Computed values

Q: What does hybrid DFT (HSE06) give for In3BP4 (space group Amm2)?
A: The calculated electronic band gap is 0.73 eV.

Task: estimate the DFT (r2SCAN) result for ErPt3 (space group Pm-3m).
Answer: calculated electronic band gap 0.00 eV